Computed values

formula, case, functional, remark, result
"silanol-terminated SiO₂ (α-cristobalite, (101) face) with 4.9 single ≡Si–OH sites per nm²", "Co atom (in a molecule with no bond to the surface; bonded to 5 C and Co; one of 2 alike) of intact adsorbed dicobalt hexacarbonyl tert-butylacetylene, coverage 0.61 per nm²", r²SCAN ΔSCF on r²SCAN+rVV10 geometries, not checked against measurements; less sure for a transition metal in a compound, core-level Co 2p3/2 binding-energy shift (relative to Co bonded to 5 C and Co in gaseous CCTBA) -0.34 eV; initial-state part of the Co 2p3/2 shift (relative to Co bonded to 5 C and Co in gaseous CCTBA) 0.21 eV; final-state (screening) part of the Co 2p3/2 shift (relative to Co bonded to 5 C and Co in gaseous CCTBA) -0.55 eV
clean Co(0001), "surface Co atom (bonded to 9 Co, and to Si of the adsorbate; 0.1 Å below the adsorbate-free surface's top heavy atom; one of 3 alike) beside reacted SiBr4 (split into BrSi (on Co) and 3 × Br (on Co)), coverage 1.19 per nm²", r²SCAN ΔSCF on r²SCAN+rVV10 geometries, "its lab check passed, but had no case like this; other products may be lower; about the mean of a spin-split line", "Co 2p3/2 binding energy shift relative to the substrate peak 0.00 eV; Co 2p3/2 CLS in the initial-state approximation, relative to the substrate peak -0.10 eV; final-state relaxation term in BE(Co 2p3/2) − BE(substrate Co 2p3/2) 0.10 eV"
clean Mo(110), "Co atom (bonded to 5 C, and to 4 Mo of the surface) of intact adsorbed CoCp2, coverage 0.89 per nm²", r²SCAN ΔSCF on r²SCAN+rVV10 geometries, "not checked against measurements; partly dissociated, with a bond stretched by over 18%; less sure for a transition metal in a compound", "core-level Co 2p3/2 binding-energy shift (relative to Co bonded to 7 C in gaseous CoCp(CO)2, after adding the adsorbate-free surface's work function) -3.25 eV; initial-state part of the Co 2p3/2 shift (relative to Co bonded to 7 C in gaseous CoCp(CO)2, after adding the adsorbate-free surface's work function) -0.03 eV; final-state (screening) part of the Co 2p3/2 shift (relative to Co bonded to 7 C in gaseous CoCp(CO)2, after adding the adsorbate-free surface's work function) -3.22 eV"
"NH₂- and NH-covered beta-phase Si₃N₄(0001) (6.0 and 6.0 per nm², respectively)", "Co atom (in C2CoNO3; bonded to N and 2 C, and to N of the surface) of the adsorbed product of the step Co(CO)3(NO) → Co(CO)2(NO)* + CO, coverage 0.67 per nm²", PBEsol ΔSCF on r²SCAN+rVV10 geometries, "not checked against measurements; the product may have lower forms; less sure, as electrons probably drifted into a level that the hole pulls down; less sure for a transition metal in a compound", Co 2p3/2 XPS chemical shift with respect to Co bound to N and 3 C in gas-phase Co(CO)₃(NO) -3.16 eV
bare AlN(10-10), "Co atom (bonded to 7 C, and to Al of the surface) of intact adsorbed CoCp(CO)2, coverage 1.08 per nm²", r²SCAN ΔSCF on r²SCAN+rVV10 geometries, not checked against measurements; less sure for a transition metal in a compound, Co 2p3/2 binding energy shift with respect to Co bonded to 7 C in gas-phase CoCp(CO)2 -0.85 eV; initial-state part of the Co 2p3/2 shift (relative to Co bonded to 7 C in gaseous CoCp(CO)2) 0.71 eV; final-state (screening) part of the Co 2p3/2 shift (relative to Co bonded to 7 C in gaseous CoCp(CO)2) -1.56 eV
clean CoSi₂(111) surface with Si–Co–Si trilayer termination, "surface Co atom (bonded to 7 Si, and to Ti of the adsorbate; 0.6 Å below the adsorbate-free surface's top heavy atom) beside reacted TiI4 (split into I3Ti (on Co and Si) and I (on Co and Si)), coverage 0.91 per nm²", RPBE ΔSCF on r²SCAN+rVV10 geometries, "its lab check passed, but had no case like this; other products may be lower", Co 2p3/2 binding energy shift relative to the substrate peak -0.12 eV